Computed values

[r2SCAN+rVV10] Rh/Pt(100) (single adatom) (remark: functionals disagree on its spin): exchange-reaction energy with a surface atom = 0.042 eV
[DFT (PBEsol)] Hf/Mo(100) (single adatom) (remark: probably depends on the cell's size): exchange-reaction energy with a surface atom = -0.454 eV
[r2SCAN+rVV10] one Mo adatom on strained Au(111) (εxx = εyy = +3%) (remark: the adatom is metastable, as it's lower once it enters or rearranges the surface; functionals disagree on its spin): exchange-reaction energy with a surface atom = -1.135 eV
[r2SCAN+rVV10] Pd/Cu(100) (single adatom): exchange-reaction energy with a surface atom = -0.170 eV